Computed values

| formula | symmetry | method | V/N [Å^3/atom] |
|---|---|---|---|
| Ti$_{4}$C$_{3}$Si | Pmm2, orthorhombic | HSE06 hybrid DFT | 12.2 |
| Hf4Nb4ZnIn | Cmmm | r2SCAN meta-GGA | 19.6 |